We ran r2SCAN+D3(BJ) on VW (Pm-3m, #221) and found that its density of states within about 0.4 eV of the Fermi level is 0.860 states/eV per atom.

When a neutral platinum-on-scandium antisite (Pt_{Sc}) in Sc2CrPt9 (P4/mmm, #123) (24 atoms/cell) is calculated with DFT-r2SCAN, the density of states within about 0.4 eV of the Fermi level is 0.894 states/eV per atom, the spin polarisation near the Fermi level is 19.51 %, the net spin moment of the cell is 5.378 μB and the largest spin moment on one atom is 3.396 μB.

When a neutral vanadium-on-gallium antisite in Heusler VRu2Ga (32 atoms/cell) is calculated with r2SCAN+SOC, the density of states within about 0.4 eV of the Fermi level is 0.535 states/eV per atom.

We ran HISS on a neutral titanium-on-vanadium antisite (Ti_{V}) in Ti2V3Fe (R-3m, #166) (24 atoms/cell) and found that its density of states within about 0.4 eV of the Fermi level is 0.712 states/eV per atom.

When BaPt4In (F-43m, #216) is calculated with DFT (LDA) (remark: doubtful), the density of states within about 0.4 eV of the Fermi level is 0.372 states/eV per atom.

When Au2Ag7 (P-31m, #162) is calculated with vdW-DF, the density of states within about 0.4 eV of the Fermi level is 0.245 states/eV per atom.

We ran r2SCAN+rVV10 on B substituting for C in MoMnGaC (P63mc) (1 in 8) and found that its density of states within about 0.4 eV of the Fermi level is 0.430 states/eV per atom, its spin polarisation near the Fermi level is -26.24 %, its net spin moment of the cell is 17.6 μB and its largest spin moment on one atom is 2.635 μB.

When a neutral magnesium-on-strontium antisite (Mg_{Sr}) (8-fold site) in Sr4Mg3Al (P4/mmm, #123) (32 atoms/cell) is calculated with AM05, the density of states within about 0.4 eV of the Fermi level is 0.771 states/eV per atom.